Computed values

Formula; Symmetry; Case; expt.; Method; Result
AlPd3; Pm-3m, no. 221; on the lattice of Pd3Sn; -; optB88-vdW; "density of states within about 0.2 eV of the Fermi level 0.868 states/eV per atom; mean Fermi velocity 3.218 10⁵ m/s"
Pb2Rh3Ba; P6/mmm, no. 191; -; -; PBEsol; "elastic constant C33 236.3 GPa; elastic constant C44 59.63 GPa; Poisson's ratio (Hill average) 0.281; longitudinal speed of sound in a polycrystal 4.044 km/s; transverse speed of sound in a polycrystal 2.233 km/s; elastic Debye temperature 265.8 K"
LaPd2Al2; P4/nmm; +1.5% biaxial strain in the (001) plane; -; HSE06; theoretical band gap 0.00 eV
bismuth telluride; Fdd2, no. 43; +2% biaxial strain in the (100) plane; unstrained Bi2Te3 (tellurobismuthite, R-3m): density 7.815 g/cm³; PBEsol; "lattice constant a 13.17 Å; lattice constant b 14.32 Å; lattice constant c 7.432 Å; density 7.592 g/cm³; mean distance to the nearest neighbour 3.047 Å; shortest distance from Bi to its first shell of neighbours 3.009 Å"
CuAu-type NiPt; -; -; Pt0.5Ni0.5 (alloy, disordered fcc, Fm-3m): band gap 0 eV (a metal, no gap); OFR2; theoretical band gap 0.00 eV
Mn3W5; I4/mmm, no. 139; -; -; r2SCAN; "density of states within about 0.2 eV of the Fermi level 0.767 states/eV per atom; spin polarisation near the Fermi level 51.87 %; largest spin moment on one atom 2.785 μB"
Mg3Pb3S2Se4; P-3m1, no. 164; -; -; SevenNet-l3i5 (machine-learned potential); lowest optical phonon at the zone centre (negative if imaginary) 29.64 cm⁻¹
ZnO2; Pa-3; +3% uniaxial strain along [110], other dimensions held; -; HSE06; "theoretical smallest direct gap 4.408 eV; median energy of the optical transitions 11.65 eV"